{"compound": "pristine Ru(0001) against a methylated amorphous SiO₂ model of SiOCH bearing 2.8 Si-CH₃ and 1.4 OH groups per nm²", "system": "initial uptake of tricarbonyl(trimethylenemethane)ruthenium after the inhibitor benzaldehyde (100 Pa; a layer with a one-molecule gap in each cell wherever it stays), under 10 Pa of precursor", "method": "transition-state theory on rev-vdW-DF2//r²SCAN+rVV10 (no better than guessing on published processes)", "remark": "this method missed its lab check on sticking probabilities; first steps on ideal surfaces, not a film's selectivity; one patch of a glass that a learned potential made; the limits are for a further step that takes 1 s or no time; the slab may have a lower form; this approach missed its lab check on selectivity; uptake on Ru(0001) may be too high; uptake on SiOCH is rough", "lower limit of the common logarithm of the Ru(0001)-to-SiOCH uptake-rate ratio at 250 °C": 5.4, "lower limit of the common logarithm of the Ru(0001)-to-SiOCH uptake-rate ratio at 350 °C": 4.4, "maximum log10 ratio of uptake rates, Ru(0001) over SiOCH, at 250 °C (upper bound)": 7.8, "maximum log10 ratio of uptake rates, Ru(0001) over SiOCH, at 350 °C (upper bound)": 8.6}